Computed values

Calculations on Au12In3Sb [#42] with PET-OMat-S (machine-learned potential) yield a shear modulus (Hill average) of 12.91 GPa, a Young's modulus (Hill average) of 37.25 GPa, a highest zone-centre vibration of the computed cell of 135.2 cm⁻¹, a Poisson's ratio (Hill average) of 0.442, a longitudinal speed of sound in a polycrystal of 2.852 km/s and a transverse speed of sound in a polycrystal of 0.918 km/s.
With HSE06, we obtain for the (001) surface of La4YSe5 [I4/m] (11.9 Å film) a computed band gap of 0.00 eV.
Calculations on Ni3Cu3Sn2 [#47] with PBEsol yield a lattice constant a of 3.766 Å, a lattice constant b of 3.793 Å and a lattice constant c of 7.294 Å.
Calculations on Sn substituting for Fe (next to 8 Fe) in Fe11Si5 [Pm-3m] (4.55% Sn) with BEEF-vdW yield a density of states within about 0.4 eV of the Fermi level of 0.742 states/eV per atom, a spin polarisation near the Fermi level of 29.89 %, a net spin moment of the cell of 20.82 μB and a largest spin moment on one atom of 2.673 μB.